Computed values

Crystal  System  Theory  Remark  Result
non-crystalline HfO2 with 6.7 surface OH groups per square nanometer  reaction MoO2Cl2 → MoO2Cl* + Cl* at a full inhibitor layer of acetylacetone (enol) (bound by Hacac + OH* → C5H7O2* + H2O; 3.3 per nm²), less one molecule per cell,, 1.19 nm² periodic slab model  HSE06-D3(BJ)//r2SCAN+rVV10  not checked against measurements; one patch of a glass that a learned potential made; the inhibitors move aside, over an unknown barrier; the top may be a constrained point on the way into the layer; the top of the way in, as none of the reaction's own was located  TS energy relative to separated reactants -0.38 eV; ΔE_TS, inhibited minus uninhibited surface, each at its best site 1.46 eV
non-crystalline SiO2 with 4.1 surface OH groups per square nanometer  reaction Ru(tmm)(CO)3 → Ru(tmm)(CO)2* + CO (Ru(tmm)(CO)3 = tricarbonyl(trimethylenemethane)ruthenium) at a full inhibitor layer of (dimethylamino)dimethyl(octyl)silane (bound by SiMe2(nOct)(NMe2) + H* → SiC10H23* + C2H7N; 2.8 per nm²), 1.45 nm² periodic slab model  ωB97M-V//r2SCAN+rVV10  not checked against measurements; from a constrained structure, not a true saddle; one patch of a glass that a learned potential made; the slab has a lower form  TS energy relative to separated reactants 3.03 eV; activation barrier relative to the adsorbed state 3.90 eV; ΔE_TS, inhibited minus uninhibited surface, each at its best site 2.19 eV
TiN(111), with a full layer of O in the places of the next N, and H on one O in three, carrying the product of O-H* + CoCp2 → O-Co(C5H5)* + CpH  reaction Co(C5H5)* + H2 → CoH* + CpH, 0.93 nm² cell  r2SCAN+rVV10  not checked against measurements; the precursor's own reaction is doubtful; the reference surface isn't in its lowest form  desorption energy E_des of the gas-phase product 1.28 eV
pristine W(110)  reaction HfCp(OMe)3 → C8H13HfO3* + H* (by C-H scission; HfCp(OMe)3 = (cyclopentadienyl)trimethoxohafnium) at a full inhibitor layer of aniline (bound by aniline → C6H6N* + ½ H2; 2.7 per nm²), less one molecule per cell,, lateral cell area 1.48 nm², under 10 Pa of gas  transition-state theory on rev-vdW-DF2//r2SCAN+rVV10  not checked against measurements; from a constrained structure, not a true saddle; other bonds change too; with estimated vibrations  log10(r_net / s⁻¹) per site at 150 °C, competing reactions neglected 4.1; log10(r_net / s⁻¹) per site at 250 °C, competing reactions neglected 2.8; log10(r_net / s⁻¹) per site at 350 °C, competing reactions neglected 1.2